## Mg2TiIr5B2 (P4/mbm), Cu substituting for Ir (4-fold site), 1 in 20
PET-MAD-S 1.6 (machine-learned potential) results
ΔE_sub: 1.06 eV

## intermetallic K2Pt (Fm-3m), Cs substituting for K, 1 in every 16 substituted
PBEsol results
calculated widest band gap in the vicinity of the Fermi level: 1.390 eV
calculated gap between the highest occupied and lowest unoccupied levels: 1.390 eV

## (10-11)-oriented intermetallic Mg6PtAg2 surface (P-3m1), 11.0 Å thick
PBEsol results
DOS within ~0.2 eV of E_F: 0.441 states/eV per atom

## Tl2MnGeCl6 (R-3), neutral Cl interstitial, 30-atom cell
r²SCAN+rVV10 results
remark: not the ground state
net μ_spin per cell: 14 Bohr magnetons
maximum spin magnetic moment on a single atom: 4.429 Bohr magnetons

## Zn2Y3InGe2N8 (C2)
HSE06 results
E_onset (α = 10 μm⁻¹): 3.649 eV
reflectivity at 589 nm: 18.70 %
RI at 589 nm: 2.524
extinction coefficient κ (λ = 589 nm): 0.000
RI at 193 nm: 2.432
extinction coefficient κ (λ = 193 nm): 1.667

## (010)-oriented Cd2OS surface (Cm), 5.8 Å thick
PBEsol results
CBM depth below vacuum: 4.51 eV

## Y6As2SbBi3 (P-1), neutral Y vacancy (next to 3 As and 3 Bi), 36-site supercell
MS0 results
DOS within ~0.4 eV of E_F: 0.265 states/eV per atom

## niobium tungsten molybdenum carbide Nb2WMoC4 (P3m1)
PET-OMat-S (machine-learned potential) results
compression modulus: 311 GPa

## lithium niobate-type zinc metagermanate, Se substituting for Ge, 1 in every 8 substituted
r2SCAN results
unit cell dimension a: 5.037 Å
length of lattice vector c: 13.30 Å
average distance from the impurity site to the 6 nearest atoms: 2.046 Å
relative change in volume per atom: 2.742 %

## Ti3Sn6S6P2Se10 (Cm), far pair
rVV10 results
DOS within ~0.4 eV of E_F: 0.337 states/eV per atom
defect pairing energy (negative when pairing is favourable): -0.376 eV

## HfZr2S2Te2Se2 (Cm)
rVV10 results
mean atomic volume: 27.0 Å^3/atom

## (100)-oriented Cd3Se2Te surface (Imm2), 13.2 Å thick
HSE06 results
average distance from each atom to its closest neighbor: 2.653 Å
slab thickness between the outermost nuclei: 11.82 Å
minimum interatomic distance: 2.587 Å

## La3GeS2 (Immm), (001) surface, 18.8 Å film
r2SCAN results
E_surf: 0.87 J m-2

## L12 MnPt3 (Pm-3m), Co substituting for Mn, dopant: Co, 11.1%
TASK results
DOS within ~0.4 eV of E_F: 0.633 states/eV per atom
spin polarisation near the Fermi level: 2.49 %
net μ_spin per cell: 41.33 Bohr magnetons
maximum spin magnetic moment on a single atom: 4.215 Bohr magnetons

## In4GaAs3Sb2 (Cm), neutral Sb vacancy (next to 1 Ga and 3 In), 30-atom cell
HSEsol results
remark: doubtful: the moment doesn't fit the electron count, so bands are partly filled on this k-mesh
calculated gap between the highest occupied and lowest unoccupied levels: 0.000 eV
net μ_spin per cell: 0.500 Bohr magnetons
maximum spin magnetic moment on a single atom: 0.075 Bohr magnetons

## InGaNAs (Cm)
HSE06 results
calculated band gap: 0.00 eV

## Ag2MoBr6 (R-3), sheet, 2 layers
r²SCAN+rVV10 results
average distance from each atom to its closest neighbor: 2.624 Å
out-of-plane distance between the outermost atoms: 8.962 Å
mean interlayer spacing ⟨d⟩: 5.955 Å

## Ag2GaBS4 (I-4), (100) surface, 13.7 Å film
HISS results
remark: doubtful: it includes the strain energy of another functional's geometry
E_surf: 0.75 J m-2

## intermetallic Co3Ni3Cu4 (P3m1)
r2SCAN results
unit cell dimension a: 2.481 Å
length of lattice vector c: 20.47 Å

## NaLi3C2O6 (P-3m1)
SevenNet-l3i5+D3(BJ) (machine-learned potential) results
remark: doubtful: the cell and its end members may not have kept one structure
mixing enthalpy with respect to P63/mmc Na2CO3 and P63/mmc Li2CO3: 42.91 meV per atom

## intermetallic NbWCrMn (F-43m), neutral W vacancy, 32-site supercell
r2SCAN results
DOS within ~0.4 eV of E_F: 0.588 states/eV per atom
spin polarisation near the Fermi level: -38.48 %
net μ_spin per cell: 5.107 Bohr magnetons
maximum spin magnetic moment on a single atom: 0.750 Bohr magnetons

## palladium nickel germanide PdNiGe (P4/nmm), Bi substituting for Pd, 1 in every 8 substituted
MS-B86bl results
DOS within ~0.4 eV of E_F: 0.404 states/eV per atom

## KLaTi2O6 (Imm2), neutral La-on-K antisite, 40-atom cell, from the pure elements
r2SCAN results
remark: doubtful
defect formation energy: -3.60 eV

## intermetallic Mg3La4Co2 (P2/m), neutral La vacancy (15-fold site), relative to the pure elements, supercell of 36 atoms
AM05 results
remark: doubtful: it includes the strain energy of another functional's geometry
defect formation energy: 2.54 eV

## (010)-oriented intermetallic RuIrCo4 surface (Amm2), 3.9 Å thick
PBEsol results
DOS within ~0.2 eV of E_F: 1.347 states/eV per atom
spin polarisation near the Fermi level: -39.17 %
maximum spin magnetic moment on a single atom: 1.875 Bohr magnetons

## yttrium(III) telluride (Y2Te3) (Fddd)
HISS results
calculated band gap: 1.55 eV

## hafnium telluride Hf5Te4 (I4/m), Mn substituting for Hf (13-fold site), 1 in every 15 substituted
r2SCAN results
ΔE_sub: 1.01 eV

## MoP2 (Cmc21), Li substituting for Mo, 1 in 12
SOGGA results
ΔE_sub: 2.49 eV

## Ta5C2N3 (P-6m2), neutral Ta vacancy (next to 3 C and 3 N), 40-site supercell
r2SCAN results
mean outward relaxation of the nearest neighbours around the defect: 0.108 Å
maximum change in position of a host atom: 0.192 Å

## Ga3AlN2P2 (P1), neutral Al-on-P antisite (site 3 of 4), 32-atom cell, from the pure elements
PBEsol+D3(BJ) results
remark: doubtful: it includes the strain energy of another functional's geometry
defect formation energy: 1.97 eV

## cubic perovskite strontium metasilicate, Na substituting for Sr, 1 in every 8 substituted
PET-OMAD-S (machine-learned potential) results
ΔE_sub: 3.55 eV

## SrCuAs, (11-20) film, about 8 Å thick (on the ordered crystal's own axes)
HSE06 results
remark: doubtful: this k-mesh is coarse for a metal
CBM depth below vacuum: 2.67 eV